Simulation summary

a-CH (atomic ratio C:H = 61:39, 1.680 g/cm3) by r2SCAN+rVV10 (remark: a learned potential made the glass) -> Young's modulus of elasticity 89.333 GPa, average atomic coordination 3.243, average bond length d_avg 1.437 Å, formation energy E_f 0.146 eV per atom, calculated pressure 3.490 GPa
a-Si0.66Zn0.18Al0.16O1.74 by r2SCAN+rVV10 (remark: a learned potential made the glass) -> high-frequency dielectric constant 2.44, static dielectric constant 5.60
amorphous silicon calcium magnesium boron oxynitride (Si0.61Ca0.15Mg0.13B0.11O0.748N0.612) by r2SCAN+rVV10 (remark: a learned potential made the glass) -> compressional wave velocity 7.25 km/s, transverse elastic wave velocity 4.05 km/s
amorphous hafnium oxynitride (HfO1.106N0.596) by r2SCAN+rVV10 (remark: a learned potential made the glass) -> harmonic phonon specific heat at 500 K 0.294 J g⁻¹ K⁻¹, harmonic phonon specific heat at 600 K 0.304 J g⁻¹ K⁻¹